First-principles data

| Crystal | Symmetry | System | Theory | Remark | Surface energy σ [J/m²] |
|---|---|---|---|---|---|
| Pd2Au8Al | C2/m | (100) slab, 6.9 Å thick film | PET-MAD-S 1.6 (machine-learned potential) | doubtful | 1.22 |
| C1b MnRhSb | - | (110) slab, 8.5 Å thick film | SevenNet-0 (machine-learned potential) | - | 1.27 |
| MgTi | P4/nmm | (101) slab, 13.7 Å thick film | SCAN+rVV10 | doubtful: it includes the strain energy of another functional's geometry | 1.56 |
| InGaPSb | P3m1 | (11-20) slab, 4.2 Å thick film | PET-OMat-S (machine-learned potential) | - | 0.20 |
| MoNiAs | P-62m | (10-10) slab, 20.6 Å thick film | PET-OMat-S (machine-learned potential) | - | 1.55 |
| Ca2In2Bi3 | C2/m | (100) slab, 8.1 Å thick film | r²SCAN | - | 0.50 |
| LaYAu4 | P4/mmm | (101) surface, 10.4 Å film | HSE | doubtful: it includes the strain energy of another functional's geometry | 1.16 |
| Zr2VSi2 | P4/mbm | (100) surface, 6.6 Å film | r²SCAN | - | 2.23 |
| Ti2Sn | P63/mmc | (10-10) slab, 12.2 Å thick film | GGA-PBEsol | - | 1.90 |
| BaPd2Ga | R-3m | (10-10) slab, 7.6 Å thick film | HSE | doubtful: it includes the strain energy of another functional's geometry | 0.94 |
| Ti2Ta2C3 | C2/m | (001) slab, 15.5 Å thick film | HSE | doubtful: it includes the strain energy of another functional's geometry | 2.43 |
| Sr8Ag | I4/mmm | (001) slab, 4.4 Å thick film | HSE | doubtful: it includes the strain energy of another functional's geometry | 0.34 |
| Sc3GeTe2 | Fddd | (001) slab, 6.0 Å thick film | HSE | doubtful: it includes the strain energy of another functional's geometry | 1.42 |
| YScCTe | P63mc | (11-20) slab, 3.7 Å thick film | PET-OMAD-S (machine-learned potential) | - | 0.80 |
| Ba2SrIn | I-4 | (100) slab, 14.1 Å thick film | PET-OMat-S (machine-learned potential) | - | 0.25 |
| Zr2Ge | I4/mmm | (100) slab, 7.8 Å thick film | PET-OMat-S (machine-learned potential) | - | 1.66 |
| Y2PdGe | P21/m | (100) surface, 10.8 Å film | r²SCAN | - | 0.95 |
| Ta4WMo5 | P4/mmm | (110) slab, 6.8 Å thick film | r2SCAN+SOC | doubtful: it includes the strain energy of another functional's geometry | 3.12 |
| ScZrInGa | P4mm | (110) surface, 8.7 Å film | r²SCAN | - | 1.20 |
| Ag2Cu3In | Cm | (010) slab, 7.6 Å thick film | optB88-vdW | doubtful: it includes the strain energy of another functional's geometry | 1.31 |
| SrAu4CuGa2 | R-3m | (10-10) slab, 3.8 Å thick film | GGA-PBEsol | - | 0.98 |
| ZnSnPSb | Cc | (010) surface, 4.2 Å film | HSE | - | 0.48 |
| U2Fe2Sn | P4/mbm | (100) surface, 10.8 Å film | MACE-MPA-0 (machine-learned potential) | - | 1.36 |
| PtCu2Al | C2/m | (010) slab, 6.9 Å thick film | PET-OMat-S (machine-learned potential) | - | 1.78 |